Computed values

## reaction of TiF4 with Si2H6 to form Ti(SiH3)F3 and SiH3F in the gas phase
r²SCAN-D4//ωB97X-D3(BJ) results
remark: not checked against measurements
activation enthalpy at 298 K (from separated reactants, singlet path): 143.4 kJ/mol

## gas-phase reaction Li(dmap) + H2O → Li(OH) + Hdmap, dmap: 1-dimethylamino-2-propoxo
CCSD(T)//PBE0-D3(BJ) results
remark: not checked against measurements; the saddle lies below the separated products; the reactants first form a complex; the barrier from the reactants' complex may be much higher
activation enthalpy at 298 K (one step, from separated reactants): -84.8 kJ/mol

## fluorine-modified amorphous HfO2 (bare starting surface, 10.0 substitutions/nm², each replacing one O with 2 F), 1.20 nm² slab cell
r²SCAN+rVV10 results
remark: a rebuilt layer, which a real surface needn't reach; one patch of a glass that a learned potential made; the slab may be too thin
mean Bader charge (added F bonded to 2 Hf): -0.75 e
mean F-Hf bond length (added F bonded to 2 Hf): 2.113 Å

## amorphous In-Ga-Zn oxide (In:Ga:Zn = 4:2:3), Ga atom (bonded to 5 O; 3.87 Å from the defect) at an O vacancy holding two H (charge 0; as two H on metals; the missing O was bonded to 3 In and 1 Zn; nearest metals Zn at 2.1 Å, In at 2.2 Å, In at 2.3 Å, In at 2.5 Å and Zn at 3.1 Å)
r2SCAN meta-GGA results
remark: not checked against measurements; a learned potential made the glass; with the core hole its sign may differ
initial-state Ga 1s binding-energy shift (relative to its element's mean in the defect-free film): -0.04 eV
initial-state Ga 1s binding-energy shift (relative to the same atom without the defect): 0.15 eV

## gaseous SeMe(NCO), name: (isocyanato)(methyl)selenium
B2GP-PLYP-D3(BJ)//ωB97X-D3(BJ) results
remark: not checked against measurements
vertical ionization energy: 8.63 eV
adiabatic ionization energy: 8.48 eV
adiabatic electron affinity: 1.31 eV
anion vertical detachment energy: 3.34 eV

## gas-phase release of a singly charged chlorine cation from AlCl(NH2)2⁺ to form Al(NH2)2
ωB97M-V//ωB97X-D3(BJ) results
remark: not checked against measurements
dissociation energy at 0 K: 8.89 eV

## two-atom system of uncharged Sb and Au in free space, unrestricted formalism, lowest electronic state obtained
scalar-relativistic PBE0 results
remark: unlike r2SCAN's
net number of unpaired spins (0.4 Å apart): 0.00

## Ge(110) with a single hydrogen atom chemisorbed on each first-layer germanium atom, etch step (*Ge)(*GeH)2GeF + H2O(g) → (*Ge)(*GeH)GeF(OH) + *GeH2 (H2O breaking the Ge-Ge chain bond), A_cell = 1.36 nm²
HSE06-D3(BJ)//r²SCAN+rVV10 results
remark: r2SCAN+rVV10 missed its lab check on barriers
activation barrier (from the adsorbed state): 2.07 eV
transition-state energy (relative to the separated reactants): 1.79 eV
reverse barrier: 0.96 eV

## aqueous species MoO3(O2)²⁻, roughly trigonal bipyramidal, singlet, ligand bound by 2 O; ligand, in any protonation state: peroxide
B3LYP-D4/C-PCM with 12 explicit outer waters results
mean bond length from Mo to the ligand's O: 1.987 Å
mean bond length from Mo to oxo: 1.765 Å
number of hydrogen bonds donated to the outer waters: 0.00
number of hydrogen bonds accepted from the outer waters: 8

## gaseous Al(AsH3), name: (arsine)aluminium
ωB97X-D3(BJ) results
Hirshfeld charge on the Al atom: -0.10 e
Hirshfeld charge on the arsine ligand: 0.10 e
Hirshfeld spin population on the Al atom: 0.80
Hirshfeld spin population on the arsine ligand: 0.20

## Si–F bond-breaking reaction of Si(OH)3-F with H3PO4 in water, 3 additional explicit water molecules, 1 M etchant, associative mechanism
LC-ωPBE-D3(BJ)/SMD//B3LYP-D4 results
remark: this method missed its lab check; the change with temperature is unreliable
log10 of the Eyring rate per bond in s⁻¹ (80 °C, 1 mol/L of etchant): 1.1
log10 of the Eyring rate per bond in s⁻¹ (160 °C, 1 mol/L of etchant): 1.1

## HCHO_ad → HCO_ad + H_ad on the (010) facet of ScSi terminated by both Sc and Si (axis lengths c < a < b)
optB88-vdW//rev-vdW-DF2 results
remark: not checked against measurements; the program warned about an electronic state
reaction energy (each species adsorbed separately): 0.07 eV

## the gas-phase dissociative electron attachment e⁻ + PtI3 → PtI2⁻ + I
r²SCAN-D4//ωB97X-D3(BJ) results
remark: not checked against measurements; includes a large, rough spin-orbit shift
thermochemical threshold energy at 0 K: -1.82 eV

## W at the Σ11 (113)[1-10] symmetric tilt grain boundary in bcc Mo, substituting for Mo, 3.04 solute atoms per nm²
LAK + Landauer transport results
remark: the same calculation in r2SCAN missed its lab check on pure metals' clean boundaries; the solute hardly binds there; the solute's site lies off the boundary plane; may not be converged
specific resistance added to the clean boundary's: 0.020 fΩ m²
specific resistance: 0.930 fΩ m²
mean electron reflection probability: 52.2 %
Landauer conductance per area: 0.5615 ×10¹⁵ S/m²

## alpha-quartz SiO2, Fe_Si, charge 0, spin 2, about C2 symmetry, nucleus: O with 1 Si at 1.62 Å and 1 Fe at 1.74 Å, 1.74 Å from the atom with the most spin, mean of 2 alike
HSE06 hybrid DFT results
isotropic ¹⁷O hyperfine coupling a: -17.9 MHz
axial ¹⁷O hyperfine coupling b (A∥ = a + 2b): 4.82 MHz
quadrupole coupling eQVzz/h of ¹⁷O: -4.84 MHz
field-gradient asymmetry η: 0.60
net spin on the atom (in its Voronoi cell): 0.105 electrons
net s spin on the atom (in its PAW sphere): 0.008 electrons

## two-atom system of uncharged S and Ge in free space, lowest state found, impact parameter b = 0, vs. Ecm
scalar-relativistic r²SCAN results
remark: not checked against measurements
distance of closest approach (at 1 eV): 1.535 Å
distance of closest approach (at 3 eV): 1.491 Å
distance of closest approach (at 10 eV): 1.380 Å
distance of closest approach (at 30 eV): 1.205 Å
distance of closest approach (at 100 eV): 0.942 Å
distance of closest approach (at 300 eV): 0.710 Å

## gaseous CF2I, name: difluoroiodomethyl radical
B2GP-PLYP-D3(BJ)//ωB97X-D3(BJ) results
remark: not checked against measurements
vertical ionization energy: 9.18 eV
vertical electron affinity: 0.88 eV
adiabatic electron affinity: 2.37 eV
anion vertical detachment energy: 3.27 eV

## a-HfO2/a-InGa3Zn2O8 stack, In atom (bonded to 3 O at 2.08 to 2.16 Å and 1 N at 2.16 Å; bonded to the added N; 6.0 Å into the amorphous InGa3Zn2O8 from the interface) at an O vacancy with added N (charge -1; 6.2 Å into the amorphous InGa3Zn2O8 from the interface) in a stack
r²SCAN ΔSCF on HSE06 geometries results
remark: atoms' shifts narrowly missed their lab check; one small model of the interface; includes a wider rearrangement of the stack
core-level In 3d binding-energy shift (relative to the mean line inside the amorphous InGa3Zn2O8 without the defect): -0.07 eV

## diamond cubic Si [Fd-3m], B on Si's site next to Sb on Si's site, charge 0
r2SCAN meta-GGA results
remark: such values missed their lab check; one k-point can split like atoms by about 0.3 eV; the frozen core may make Si's shifts 10 to 20% too large
initial-state Si 2p binding-energy shift from the perfect crystal (mean over 3 atoms 2.6 Å from the defect's centre): -0.04 eV
initial-state Si 2p binding-energy shift from the perfect crystal (mean over 3 atoms 3.2 Å from the defect's centre): 0.31 eV
initial-state Si 2p binding-energy shift from the perfect crystal (mean over 5 atoms 3.9 Å from the defect's centre): -0.03 eV
initial-state Si 2p binding-energy shift from the perfect crystal (mean over 3 atoms 4.6 Å from the defect's centre): -0.10 eV
initial-state Si 2p binding-energy shift from the perfect crystal (mean over 2 atoms 5.1 Å from the defect's centre): 0.10 eV

## a 2-atom Ir cluster on Pt(111), lowest heaped or upright form
r²SCAN+rVV10 results
shortest Ir-Ir distance within the cluster: 2.23 Å
shortest distance to a surface Pt atom: 2.45 Å
net Bader charge on the cluster: 0.17 e
net Hirshfeld spin moment on the cluster: 2.1 μB
adhesion energy against the free cluster frozen in this shape (positive if bound): 4.83 eV

## HNEt2 adsorbed on hydroxylated anatase TiO2(001), with 4.7 terminal OH per nm², coverage 0.78 × 10¹⁴ cm⁻², molecular state
ωB97M-V//r²SCAN+rVV10 results
remark: not checked against measurements; the real surface's reconstruction is left out; at best metastable, as a reacted form is lower in r2SCAN+rVV10
adsorption energy (negative if bound): -1.22 eV

## ZrF4(100) in the β phase, reaction Zr(OCH3)* + F* + CH3OH(g) → Zr(OCH3)2* + HF(g) at a top Zr atom (originally bonded to 6 F), 1.54 nm² slab cell
ωB97M-V//r²SCAN+rVV10 results
remark: not checked against measurements; a state may be metastable
reaction energy of the ligand's uptake: 0.27 eV

## gaseous Rh(hfac), name: (hexafluoroacetylacetonato)rhodium
ωB97X-D3(BJ) results
remark: a ground state's spin is unsure
Rh-O distance (center to ligand): 2.112 Å
O-Rh-O angle: 94 degrees

## Al3 Sc1 [Pm-3m], substitutional Ge solute on the Sc site at a coherent (111) twin boundary, mirror-type twin boundary
r²SCAN (VASP) results
remark: not checked against measurements; the reference site may not be converged
segregation energy (on the site nearest the fault plane, negative if bound): -0.169 eV
change in the fault energy per 1% of sites (of the Sc sites, estimated for a dilute random solution): -2.8 mJ/m²